According to rev-vdW-DF2, F diffusion into the Rh(100) surface (θ_F = 10.4 nm⁻² (6 atoms/cell), least-bound adatom, IS: lowest on-surface minimum, FS: lowest subsurface minimum at depth ≤ 2.15 Å, rest of the adlayer still adsorbed) (remark: not checked against measurements; the saddle leads to a state with another adatom moved) has an overall ΔE‡ (no ZPE correction) of 2.72 eV. At the RPBE//r²SCAN+rVV10 level, the etch step *Hf + *OH + HF(g) + NH3(g) → *Hf-F + H2O(g) + NH3(g) (HF turning OH into H2O, with NH3 as the proton's relay) on a-HfO2 with 6.7 OH/nm² (surface unit cell of 1.19 nm²) (remark: not checked against measurements; a better way to the gas may need less; a higher saddle may lie on the way; one patch of a glass that a learned potential made; the saddle covers only a later part of the step) shows a maximum energy climb along the path through desorption, from any state to a later one of 0.93 eV. At the BEEF-vdW on rescaled rev-vdW-DF2 geometries level, N in-diffusion at the Si-terminated (10-11) surface of hexagonal MoSi2 (initial state: most stable subsurface site down to 2.15 Å, final state: most stable site 2.15–4.3 Å deep, moving atom: the most weakly adsorbed of 7 N per cell (9.8 nm⁻²), others remain adsorbed) (remark: not checked against measurements; the layer reconstructs the surface, and other reconstructions may be lower; a whole plane shifted sideways, so it may depend on the slab's size) shows an overall ΔE‡ (no ZPE correction) of 2.70 eV. According to rev-vdW-DF2//r²SCAN+rVV10, the reaction O-H* + MgCp2 → O-Mg(C5H5)* + CpH (first ligand exchange) on hydroxylated β-Ga2O3(010) with 5.8 terminal and 5.8 bridging OH/nm² (surface cell area 1.37 nm²) (remark: r2SCAN+rVV10 missed its lab check on barriers; a higher saddle may lie on the way; the path ends above the lowest product, and the step's own rise may be far lower) has an overall barrier height, largest energy difference between any state and a later, higher one, counting desorption of 0.59 eV. According to RPBE//r²SCAN+rVV10, the reaction O-Hf(C5H5)(NMe2)2* + H2O → O-Hf(C5H5)(NMe2)(OH)* + HNMe2 (co-reactant's ligand exchange; following O-H* + HfCp(NMe2)3 → O-Hf(C5H5)(NMe2)2* + HNMe2; the grafted Hf is bonded to two O of the surface) on m-ZrO2(-111) surface hydroxylated with 4.5 bridge-bonded OH per nm² (surface cell area 1.33 nm²) (remark: r2SCAN+rVV10 missed its lab check on barriers; a higher saddle may lie on the way; the barrier may be largely the molecule's release from another site; the path ends above the lowest product, and the step's own rise may be far lower) has an overall barrier height, largest energy difference between any state and a later, higher one, counting desorption of 1.07 eV. At the HSE06-D3(BJ)//r²SCAN+rVV10 with a ωB97M-V cluster correction level, the reaction O-AlMe2* + H2 → O-AlHMe* + CH4 (co-reactant's ligand exchange; following O-H* + AlMe3 → O-AlMe2* + CH4; the grafted Al is bonded to one O and one OH of the surface) on hydroxylated α-cristobalite SiO2(101) (single silanols, 4.9 OH/nm²) (1.63 nm² surface cell) (remark: r2SCAN+rVV10 missed its lab check on barriers; includes a rearrangement after desorption) shows a largest energy rise from any state to any later state along the reaction coordinate, including product desorption of 1.88 eV. According to r²SCAN+rVV10, the ligand transfer F* + SiBr(CH3)3 → Br* + SiF(CH3)3, which hands Br to a top Li atom (originally bonded to 5 F) on LiF(100) (1.18 nm² cell) (remark: this method missed its lab check on barriers; the product has a lower form) has a maximum energy climb along the path through desorption, from any state to a later one of 1.75 eV. According to HSE06-D3(BJ)//r²SCAN+rVV10, the ligand transfer F* + BF2Cl → Cl* + BF3, which hands Cl to a top Zn atom (originally bonded to 4 F and 1 O) on fluorine-passivated wurtzite ZnO(10-10) with 11.9 fluorine atoms per nm² (surface unit cell of 1.34 nm²) (remark: r2SCAN+rVV10 missed its lab check on barriers; no saddle was found; the barrier from the intact adsorbed state is unknown; the surface is metastable, as it has a lower form) has a maximum energy climb along the path through desorption, from any state to a later one of 0.73 eV. At the RPBE//r²SCAN+rVV10 level, the reaction O-H* + SnMe(NMe2)3 → O-SnMe(NMe2)2* + HNMe2 (first ligand exchange) on hydroxylated rutile SnO2(110) with 4.7 on-top OH and 4.7 bridging OH per square nanometre (surface cell area 1.29 nm²) (remark: r2SCAN+rVV10 missed its lab check on barriers; no saddle was found; sensitive to the slab's thickness; the barrier from the intact adsorbed state is unknown) shows an overall barrier height, largest energy difference between any state and a later, higher one, counting desorption of 0.00 eV. According to r²SCAN+rVV10, the ligand transfer F* + SiCl2(CH3)2 → Cl* + SiFCl(CH3)2, which hands Cl to a top Hf atom (originally bonded to 6 F) on amorphous HfOF2 (surface unit cell of 1.39 nm²) (remark: this method missed its lab check on barriers; a more strongly bound state lies off this path; one site of one small amorphous model; the barrier may be largely the molecule's release from another site) has a maximum energy climb along the path through desorption, from any state to a later one of 0.98 eV.